When orthorhombic PdCa (Cmcm) is calculated with PBEsol, the G is 23 GPa and the E is 59 GPa.
When monoclinic BeLi6O4 (C2/c) is calculated with r²SCAN, the percentage of the positive CTE contribution offset by negative-Grüneisen modes at 300 K (r2SCAN) is 0.00 % and the abs(mean αL − 17 × 10⁻⁶/K) at 300 K (r²SCAN) is 6.5 ppm/°C.
We ran r²SCAN on Cs2MgSnCl6 (Fm-3m) and found that its volume is 30.1 A^3/atom.
When tetragonal Sn2ZnCdCs4 (P4_2/m) is calculated with r2SCAN+rVV10, the bulk modulus B is 12 GPa.
When cubic IrSbTe (P2_13) is calculated with r²SCAN, the D_calc is 10.94 g/cm³, the ΔE vs. competing phases is -89 meV atom⁻¹ and the E_coh is 4.46 eV atom⁻¹. Measurements on it find a density of 11.2 g/cm³ (pyrite type, 298 K, ordered, X-ray density).
When Rb2W3Mo3Te3Se3 (P-6) is calculated with r²SCAN, the volume is 27.1 A^3/atom.
We ran r²SCAN on tetragonal Bi2Rh2Sr (P4/nmm) (remark: the magnetic order is undecided) and found that its max. atomic moment is 0.33 μ_B, its magnetization is 0.00 T, its unsigned degree of spin polarisation at EF is 0.00 % and its energy advantage of parallel spin alignment over the best alternative arrangement is -1 meV per magnetic atom.
We ran r²SCAN on orthorhombic WSrSiN4 (Pca2_1) and found that its electronic dielectric permittivity εel (r2SCAN meta-GGA) is 4.72.
We ran r2SCAN+D4, for the best-conducting or the mean polarisation on Y4ZrN3Cl4 (R-3m) (remark: above a zero of ε1 at 2.54 eV that is too damped to count) and found that its energy of the first plasmon for the polarisation of highest conductivity or averaged over polarisations is 14.94 eV.
We ran PBEsol on hexagonal Ti2SiN (P6_3/mmc) and found that its square-wire resistivity ρ (w = 8 nm, T = 300 K) is 16.6 micro-ohm cm.
When a (0001) slab of trigonal Al3Pt2O6H (P-3m1) is calculated with r2SCAN+D4, the electron work function is 2.60 eV.
When rhombohedral CsNbO3 (cesium niobate) (R-3) is calculated with HSE06, the formation enthalpy is -2.53 eV atom⁻¹.